| Compound | Space group | System | Functional | Remark | Result |
|---|---|---|---|---|---|
| Sc₄RhPd₃ | P4/mmm, No. 123 | Ni_Pd (next to 6 Pd and 8 Sc), 1 in 12 | PBEsol | - | substitutional energy 0.81 eV |
| Ba₃Mg₆Pt₃AgAu₂ | Fmm2, No. 42 | - | HSEsol | doubtful: it includes the strain energy of another functional's geometry | alloy formation enthalpy from the I4mm parent compounds BaMg₂PtAu and BaMg₂PtAg 0.099 meV atom⁻¹ |